Ta55Sb8Se10 (C2) was studied in r2SCAN meta-GGA, where its net magnetization equals 0.00 μB per atom.
Within r2SCAN+rVV10, tetragonal Sr4LaAsSe4 (I4/mmm) is found to have a crystal density of 4.85 g/cm^3, an energy relative to competing phases of 19 meV atom⁻¹ and an atomization energy per atom of 4.85 eV/atom.
Within r2SCAN meta-GGA, rhombohedral CaPa2CO4 (R-3m) is found to have a crystal density of 8.32 g/cm^3, an energy relative to competing phases of 134 meV atom⁻¹ and an atomization energy per atom of 7.16 eV/atom.
Within the study of adsorption in HSE06 (starting from r2SCAN's structures), the orthorhombic ZrCuHg (001) surface (Pnma) is found to have an energy of hydrogen adsorption with the Heyd–Scuseria–Ernzerhof (HSE06) functional of -0.61 eV, an OH adsorption energy (HSE06) of -0.58 eV and a HSE06-calculated ΔE_H* − ΔE_OH* of -0.03 eV.
the orthorhombic Sc2InO (001) surface (Cmcm) was studied in r2SCAN+rVV10, where its vacuum work function equals 3.31 eV.
orthorhombic ScB13C (Ima2) was studied in r2SCAN meta-GGA, where its average volume per atom equals 7.6 Å³/atom.
Within r2SCAN meta-GGA, rhombohedral Hf3Zr4TaC4N4 (R-3m) is found to have an average volume per atom of 12.1 Å³/atom.
Within r2SCAN+rVV10, BaHf2SnS6 (Pmc21) is found to have a shear elastic modulus of 27 GPa and a Young's modulus (Y) of 67 GPa.
Within HSE06 hybrid DFT, tetragonal Rh4PdCu4Zn7Ge2 (P4/mmm) is found to have a calculated electronic band gap of 0.00 eV.
Within r2SCAN meta-GGA, Hf2Zn2N (P-3m1) is found to have an enthalpy of formation of -0.84 eV/atom.
La4AsP3 (Pm-3m) was studied in HSE06 hybrid DFT, where its calculated direct gap E_g^dir equals 0.08 eV.
cubic TlIn2O4 (Fd-3m) was studied in r2SCAN meta-GGA, where its average volume per atom equals 14.8 Å³/atom.